{"compound": "C54 TiSi2(001)/N-terminated TiN(111) coincidence interface containing interstitial B", "system": "1.38 nm² per solute atom, 7:19 coincidence of surface unit cells, 4.2° in-plane rotation, strain in TiN of -3.1% and -3.6%, a-axis shortest and c-axis longest", "method": "DFT-r2SCAN", "remark": "not checked against measurements; an idealized interface, with no sites tried inside the TiN; may depend strongly on the coverage; the host has moments that may be an artifact; the conductor would break within itself first; the fracture surfaces are metastable", "E_FS^seg, bulk TiSi2 interstitial site to TiSi2 fracture surface (negative if bound) [eV]": -0.94}